Computed values

At the r²SCAN level, VPd2Cu (Fmmm) shows a formation energy of -0.2 eV/atom.
At the PBEsol level, ordered LiIn0.5Ga0.5SeTe (P1, no. 1) shows a volume of 27 Å³/atom.
At the LDA level, CsSrBi (P4/nmm, no. 129) (under 3 GPa pressure) shows a volume of 40 Å³/atom.
At the r²SCAN level, Na2MgHgF6 (R3) (R3 order with 77% unlike pairs) shows a mean electron effective mass of 0.72 m_e.
At the HSE06 level, Sc2Ta2BC2 (P1, no. 1) (at the lattice parameters of Sc2Mo2BC2) shows a theoretical band gap of 0.0 eV.
At the PBEsol level, La4As2SSe2 (C2/m) (+2% uniaxial strain along [010]) shows a density of states within about 0.2 eV of the Fermi level of 0.373 states/eV per atom, an energy relative to the unstrained cell of 2.209 meV/atom and a uniaxial stress, positive in tension of 1.332 GPa.
According to optB88-vdW, C8H6IN (P-1, no. 2) has a hole mass (harmonic mean over directions) of 1.856 m_e.
According to PBEsol, Ti2HfMoC4 (C2/m) (-0.75% biaxial strain in the (001) plane) has a theoretical band gap of 0.0 eV.
At the r²SCAN level, ordered Cd0.5Zn0.5Se (P3m1, no. 156) (-3.6% (0001) biaxial strain) shows a lowest optical phonon at the zone centre (negative if imaginary) of 37.85 cm⁻¹.
At the PBEsol level, magnesium phosphide (Mg3P2) (C2/m, no. 12) shows a theoretical smallest direct gap of 1.727 eV. In the lab, Mg3P2 (Ia-3) shows a band gap of 1.6 eV (approximate value).
At the MACE-MPA-0 (machine-learned potential) level, BaZnPb2 (I4/mmm, no. 139) (uniaxially strained by +1.5% along [110]) shows a volume of 31 Å³/atom.
According to PBEsol, Sc5In4Ge (P4/mmm) has a formation energy of -0.5 eV/atom.